DFT results

At the r2SCAN level, AuAgK2S2(010) (C2/m) (6.3 Å thin film) shows a calculated minimum direct energy gap of 2.585 eV. At the HSE06 level, a neutral silicon monovacancy (VSi) (next to 1 Pd, 6 Ru and 2 Zr) in PdRu3Zr2Si3 (Amm2) (36-atom simulation cell, with respect to the elemental phases) (remark: doubtful: it includes the strain energy of another functional's geometry) shows a defect formation enthalpy ΔHf of 2.65 eV. According to PBEsol, IrSc2O6 (P42/mnm) (remark: without LO-TO splitting) has a maximum zone-center phonon frequency (no LO-TO splitting) of 754 cm^-1. At the PBEsol level, the (10-11) surface of Mn3Sn2 (R-3m) (8.9 Å film) (remark: not the ground state; doubtful) shows a mean NN distance of 2.461 Å and a film thickness measured between the outermost atomic centers of 8.352 Å. According to vdW-DF2, a neutral cadmium monovacancy (VCd) (site 2 of 4) in Zn2Cd4S5Te (Cm) (cell size N_atoms = 24) (remark: doubtful: the moment doesn't fit the electron count, so bands are partly filled on this k-mesh) has a total magnetic moment per cell of 0.850 Bohr magnetons and a max. atomic spin moment ms of 0.123 Bohr magnetons. At the PET-MAD-S 1.6 (machine-learned potential) level, Fr3CsCuBr3 (Amm2) shows an E_form of -1.35 eV/atom. According to optB88-vdW, the (010) surface of TlHClBr (Cm) (12.5 Å film) has an E_vac − E_VBM of 5.91 eV. According to r2SCAN, Ir substituting for Rh in ScRhTe (F-43m) (1 in 8) has a substitution energy E_sub of 0.55 eV. According to MACE-MPA-0 (machine-learned potential), PtRh2(100) (I4/mmm) (6.8 Å thin film) has a γ_surf of 2.23 J/m². According to HSE06, In substituting for Cd (site 1 of 4) in Cd4HgS4Se (P1) (1 in 12) has a calculated largest spacing between adjacent energy levels near the Fermi level of 1.224 eV and a calculated E_LUMO − E_HOMO of 0.000 eV. At the MACE-MPA-0 (machine-learned potential) level, InAlHf6P2 (Amm2) shows a transverse acoustic velocity vT in polycrystalline form of 2.003 km/s and an elastic-constant Debye temperature TD of 245.8 K. At the HSE06 level, the (100) surface of CaFeSn3 (I4mm) (9.4 Å film) (remark: doubtful: it includes the strain energy of another functional's geometry) shows a γ_surf of 0.49 J/m². According to r2SCAN, InNiRhMg(110) (F-43m) (4.4 Å thin film) has a mean NN distance of 2.598 Å, a film thickness measured between the outermost atomic centers of 2.797 Å and a smallest interatomic separation of 2.557 Å. According to LDA, ZnRhY(10-10) (P-62m) (18.3 Å thin film) (remark: doubtful: it includes the strain energy of another functional's geometry) has a γ_surf of 1.59 J/m². According to PBEsol, a neutral zinc monovacancy (VZn) (site 5 of 6) in Zn2STe (Cm) (36-atom simulation cell, with respect to the elemental phases) has a defect formation enthalpy ΔHf of 2.75 eV. According to r2SCAN+D3(BJ)-ATM, GaIn5Mg4 (P-1) has a cell volume per atom of 22.2 Å³ per atom. At the LDA level, a neutral Sb-on-Y antisite (next to 1 Ge, 2 Sb and 3 Se) in Y6Ge2SbSe3 (P-1) (36-atom cell, from the pure elements) (remark: doubtful: it includes the strain energy of another functional's geometry) shows a defect formation enthalpy ΔHf of 3.10 eV. According to HSE06, NaKPH (P3m1) has an electron band mass of 0.29 m_0. According to r2SCAN+D3(BJ), Bi3SbSeTe5 (Pm) has an E_form of -0.26 eV/atom. At the HSE06 level, a neutral oxygen monovacancy (v_O) in RbH4VO2F4 (C2/c) (24-atom simulation cell, with respect to the elemental phases) (remark: doubtful: it includes the strain energy of another functional's geometry) shows a defect formation enthalpy ΔHf of 3.94 eV. At the r2SCAN level, the (010) surface of Mn6Ga5Al (Cmmm) (5.7 Å film) shows a mean NN distance of 2.664 Å, a film thickness measured between the outermost atomic centers of 4.120 Å and a smallest interatomic separation of 2.652 Å. According to r2SCAN, Pt3O4(111) (Pm-3n) (6.4 Å thin film) has a mean NN distance of 1.936 Å, a film thickness measured between the outermost atomic centers of 4.910 Å and a smallest interatomic separation of 1.908 Å. According to MACE-MPA-0 (machine-learned potential), BiSr3O6 (R-3) has a GH of 34.64 GPa, a Young's modulus (Voigt–Reuss–Hill average) of 88.92 GPa, a C11 of 135.9 GPa, a C12 of 55.91 GPa, a C13 of 36.57 GPa and a C33 of 99.17 GPa. According to PBEsol, Hg2Cd2S3Se (Pm) has a bulk modulus K of 58 GPa.